First-principles data

compound, symmetry, case, theory, remark, calculated energy gap [eV], measured
HfNb3Ti2C6, C2/m, -, AM05, -, 0.00, -
C54 titanium digermanide(010) slab, -, 10.7 Å film, rev-vdW-DF2, -, 0.00, "bulk TiGe2 (Fddd): band gap = 0 eV (metallic, no gap)"
FeGaCl6, R3, "two-dimensional structure, 2 layers", rev-vdW-DF2, "doubtful: the run may have ended in a false, metastable or unconverged electronic or spin state", 0.00, -
CrTi3ZrN5(110) slab, I4mm, 6.4 Å film, r²SCAN, -, 0.00, -
tin dioxide, P3_221, -, LDA, -, 1.70, "SnO2 (tetragonal, P42/mnm): band gap = 3.6 eV"
Na2LiN3O6, Imm2, "(010) surface, 10.3 Å film", HSE06@PBE, -, 4.35, -
Ga4LuIn3O12, R3, -, HSEsol, -, 3.45, -
B3 aluminum phosphide, -, -, GGA-PBE, -, 1.63, "band gap = 2.45 eV (300 K, indirect)"
GeTiO4, Cmmm, -, LDA, -, 1.00, -
zinc-blende CdSe, F-43m, -, HSE, -, 1.59, "band gap = 1.7 eV (zincblende, 300 K)"
Rb2LiInCl6, Fm-3m, -, GW (G₀W₀@PBE), -, 5.47, -
In2GaB2AlAs6, Cm, -, GGA-PBEsol, -, 0.15, -